rhombohedral Li<sub>4</sub>AgH<sub>3</sub> (space group R-3m), wavelength: 633, thickness: 10 | r2SCAN, for the best-conducting or the mean polarisation | E<sub>pl</sub> of the lowest plasmon mode (best-conducting or average polarization) 2.75 eV | threshold energy for interband transitions to give ε″ = 1 (most conductive or averaged polarisation) 0.50 eV
monoclinic NaAc<sub>2</sub>Cu<sub>3</sub>O<sub>6</sub> (space group C2/m) | r2SCAN+rVV10 | net magnetic moment μ 0.00 μ_B/atom
tetragonal MnAgAs (space group P4/nmm) | r²SCAN | hole effective mass in the heaviest direction 1.27 m_0 | VB1–VB2 splitting at the VBM 0.00 eV | smallest splitting between the lowest and next conduction bands near the conduction band minimum 1.16 eV | minimum splitting between the top two valence bands near the VBM 0.00 eV
monoclinic CsCrSnSe<sub>4</sub> (space group Pm) | r2SCAN+rVV10 | net magnetic moment μ 0.00 μ_B/atom